First-principles data

tetragonal AlGaSb2 (P-4m2), Bi substitutional on Ga (Bi_Ga), chemically ordered alloy | r2SCAN+rVV10 with HSE06 band edges (remark: such peaks were too low in GaN) | PL band maximum ħω_max for radiative capture of a CBM electron in charge state +1: 0.50 eV